Simulation summary

We ran r2SCAN+rVV10 on the reaction Si-O + HBr → Si-Br + H-O of one molecule with one Si-O bond in FSG (SiOF) with 7 at.% F (modeled as Si36F8O68) (at one 1.62 Å bond picked for a low transition state, with the attacked Si bonded to 1 F and 3 O, and the leaving O to 2 Si at an angle of 122° to the bond, in the product) (remark: the glass is a bond-switching model; the attacked bond doesn't fully break) and found that its distance of the departing oxygen atom from the attacked silicon atom is 2.03 Å, its interatomic distance from the attacked Si center to the Br of the reacting molecule is 2.26 Å, its distance d(Br–H) between the molecule's Br and the H being transferred is 2.42 Å and its O(leaving)–H(transferred) distance is 0.97 Å.